DFT results

r2SCAN+U gives rhombohedral lanthanum nickel manganese oxide (R-3, #148) (at 300 K) a median free path (heat carriers) of 3.9 nm, a median speed (heat carriers) of 2.5 km/s and a median lifetime (heat carriers) of 1.9 ps.

r²SCAN gives monoclinic ZnP$_{2}$S$_{6}$ (C2/c, #15) (at 300 K) a median free path (heat carriers) of 49 nm, a median speed (heat carriers) of 2.5 km/s and a median lifetime (heat carriers) of 18 ps.

r2SCAN+rVV10 gives orthorhombic BaTm$_{2}$Se$_{4}$ (Pnma, #62) (at 300 K) a median free path (heat carriers) of 29 nm, a median speed (heat carriers) of 1.9 km/s and a median lifetime (heat carriers) of 14 ps.

r²SCAN predicts that tetragonal HfZrGe$_{2}$O$_{8}$ (I-4m2, #119) (at 600 K) has a median free path (heat carriers) of 18 nm, a median speed (heat carriers) of 3.4 km/s and a median lifetime (heat carriers) of 5.0 ps.

r2SCAN+U predicts that monoclinic MnTi(PO$_{4}$)$_{2}$ (P2$_{1}$/m, #11) (at 300 K) has a median free path (heat carriers) of 36 nm, a median speed (heat carriers) of 3.2 km/s and a median lifetime (heat carriers) of 9.7 ps.

r2SCAN+rVV10 predicts that rhombohedral MnPt$_{3}$Se$_{8}$ (R-3m, #166) (at 300 K) has a median free path (heat carriers) of 150 nm, a median speed (heat carriers) of 2.2 km/s and a median lifetime (heat carriers) of 48 ps.

r²SCAN predicts that LaCuMgSe3 (P21/m) (at 300 K) has a median free path (heat carriers) of 24 nm, a median speed (heat carriers) of 2.1 km/s and a median lifetime (heat carriers) of 10 ps.

r2SCAN+rVV10 gives rhombohedral ordered BaTe$_{0.5}$Se$_{0.5}$ (R-3m, #166) (at 600 K) a median free path (heat carriers) of 13 nm, a median speed (heat carriers) of 1.7 km/s and a median lifetime (heat carriers) of 7.1 ps.

r2SCAN+U+rVV10 gives trigonal MnCr$_{2}$O$_{8}$ (P-3, #147) (at 600 K) a median free path (heat carriers) of 13 nm, a median speed (heat carriers) of 3.0 km/s and a median lifetime (heat carriers) of 4.0 ps.

r²SCAN gives CoRu (Pmma) (at 600 K) a median free path (heat carriers) of 8.0 nm, a median speed (heat carriers) of 2.2 km/s and a median lifetime (heat carriers) of 4.1 ps.

r2SCAN+rVV10 gives monoclinic Ba$_{2}$SnS$_{4}$ (P2$_{1}$/c, #14) (at 300 K) a median free path (heat carriers) of 9.4 nm, a median speed (heat carriers) of 1.7 km/s and a median lifetime (heat carriers) of 4.6 ps.

r2SCAN+U predicts that rhombohedral In$_{2}$CrVO$_{6}$ (R3, #146) (at 300 K) has a median free path (heat carriers) of 76 nm, a median speed (heat carriers) of 3.3 km/s and a median lifetime (heat carriers) of 18 ps.